formula	system	method	remark	result
amorphous InGaO_x (In/Ga = 1/5)	O atom (bonded to 3 Ga; 2.34 Å from the defect) at interstitial H (charge -1; as H on metal; nearest metals Ga at 1.6 Å, Ga at 2.1 Å, In at 2.9 Å, Ga at 3.0 Å and Ga at 3.0 Å)	r2SCAN	such values missed their lab check; a learned potential made the glass; usually not the lowest form at this charge	quadrupole coupling C_Q of ¹⁷O 5.45 MHz; field-gradient asymmetry η 0.29
amorphous In-Ga-Zn oxide (In:Ga:Zn = 3:2:1)	O atom (bonded to 1 In and 2 Ga at 1.86 to 2.27 Å), defect-free, quenched sample 8	HSE06 on r2SCAN geometries	such values missed their lab check; a learned potential made the glass	quadrupole coupling C_Q of ¹⁷O 5.58 MHz
amorphous In-Ga oxide (In:Ga = 2:1)	O atom (bonded to 3 In and 1 Ga; 3.32 Å from the defect) at an O vacancy with one H 2.6 Å away (charge -1; as H on metal; the missing O was bonded to 2 In and 1 Ga; the metals nearest to the vacant site are In at 1.4 Å, In at 1.9 Å, Ga at 2.2 Å, In at 3.4 Å and In at 3.4 Å)	r2SCAN	such values missed their lab check; a learned potential made the glass; metals trap two of the electrons, and in HSE06 such forms are almost never as stable as charge +1	quadrupole coupling C_Q of ¹⁷O -2.93 MHz; field-gradient asymmetry η 0.23
amorphous Ga-Zn oxide (Ga:Zn = 2:1)	O atom (bonded to 2 Ga and 1 Zn at 1.84 to 2.04 Å), defect-free, quenched sample 8	r2SCAN	such values missed their lab check; a learned potential made the glass	quadrupole coupling C_Q of ¹⁷O 5.23 MHz; field-gradient asymmetry η 0.56
In-Ga-Zn oxide (amorphous, 2:3:1 metal atomic ratio)	O atom (bonded to 1 In, 1 Ga and 1 Zn; 3.02 Å from the defect) at interstitial H (charge +1; as a hydroxyl; nearest metals Zn at 2.3 Å, Zn at 2.4 Å, Ga at 2.4 Å, Ga at 2.5 Å and In at 3.0 Å)	LAK on r2SCAN geometries	such values missed their lab check; a learned potential made the glass	quadrupole coupling C_Q of ¹⁷O 4.17 MHz
amorphous GaZnO_x (Ga/Zn = 5/1)	O atom (bonded to 2 Ga and 1 Zn; 3.46 Å from the defect) at an O vacancy (charge 0; the missing O was bonded to 1 Ga and 2 Zn; nearest metals Ga at 1.5 Å, Zn at 1.6 Å, Zn at 2.5 Å, Ga at 3.2 Å and Ga at 3.5 Å)	LAK on r2SCAN geometries	such values missed their lab check; a learned potential made the glass	quadrupole coupling C_Q of ¹⁷O 4.54 MHz
amorphous InGaO_x (In/Ga = 1/1)	O atom (bonded to 1 In and 2 Ga; 3.20 Å from the defect) at an O vacancy (charge +2; the missing O was bonded to 2 In and 1 Ga; nearest metals In at 2.1 Å, In at 2.7 Å, Ga at 3.0 Å, Ga at 3.0 Å and Ga at 3.2 Å)	HSE06 on r2SCAN geometries	such values missed their lab check; a learned potential made the glass; includes a lasting rearrangement of the glass; the sign means little, as η is near 1	quadrupole coupling C_Q of ¹⁷O 5.04 MHz